Calculated properties

Ti3C2 MXene (P63/mmc) was studied in r²SCAN, where its formation energy equals -0.81 eV/atom.
Within r²SCAN+rVV10, ThHSI (R3m, No. 160) is found to have a hole mass (in the ab plane) of 1.2 m_e and a hole mass (along c) of 0.99 m_e.
BaPtP (P$\bar{6}$m2, No. 187) was studied in r²SCAN, where its interband ε2 (0.5 eV) equals 0.02, its interband ε2 (0.75 eV) equals 0.48, its interband ε2 (1 eV) equals 1.8, its interband ε2 (1.25 eV) equals 22, its interband ε2 (1.5 eV) equals 25 and its interband ε2 (2 eV) equals 8.1.
Within r²SCAN, Ca$_8$MgPt$_2$ (C2/m, No. 12) is found to have a permittivity at 633 nm (ε1) of -8.5 and a permittivity at 633 nm (ε2) of 7.8.
Within r²SCAN, Y$_6$ON$_5$ (C2/m, No. 12) is found to have a wavelength (dip in reflectance) of 730 nm and a reflectance (dip in reflectance) of 1 %.
C$_{36}$H$_{34}$N$_2$NiO$_6$ (P$\bar{1}$, No. 2) was studied in r²SCAN+rVV10, where its nearest neighbours (H–C) equals 1.08 Å, its nearest neighbours (C–O) equals 1.25 Å, its nearest neighbours (N–C) equals 1.33 Å, its nearest neighbours (C–C) equals 1.36 Å and its nearest neighbours (Ni–O) equals 2.03 Å.
Fr$_2$NaTmCl$_6$ (Fm$\bar{3}$m, No. 225) was studied in r²SCAN+rVV10, where its nearest neighbours (Tm–Cl) equals 2.58 Å, its nearest neighbours (Na–Cl) equals 2.74 Å and its nearest neighbours (Fr–Cl) equals 3.76 Å.
Within r²SCAN+rVV10, Ba6BiSe2I3 (C2/m) is found to have a states at Fermi level with spin-orbit coupling of 0.37 per eV per atom.